First-principles data

r²SCAN+rVV10 gives a free-standing ZrO₂ slab (parent phase: polar orthorhombic Pca21, orientation: (101), cation layers: 8) (polar axis c, with 3 HF taken up on each face per 37 Å² cell) (remark: not checked against measurements; it may have no barrier to the lower form; only metastable) an eff. coordination no., cation layer 7 from the positive-polarization side of 7.0 and an eff. coordination no., cation layer 8 from the positive-polarization side of 5.8.

r²SCAN+rVV10 gives a free-standing HfO₂ slab (parent phase: polar orthorhombic Pca21, orientation: (001), cation layers: 12) (polar axis c, with 1 × (F⁻ added on the positive face and O replaced by F on the negative face) per 26 Å² cell) (remark: not checked against measurements) an eff. coordination no., cation layer 7 from the positive-polarization side of 6.8, an eff. coordination no., cation layer 8 from the positive-polarization side of 6.8, an eff. coordination no., cation layer 9 from the positive-polarization side of 6.8, an eff. coordination no., cation layer 10 from the positive-polarization side of 6.8, an eff. coordination no., cation layer 11 from the positive-polarization side of 6.7 and an eff. coordination no., cation layer 12 from the positive-polarization side of 5.8.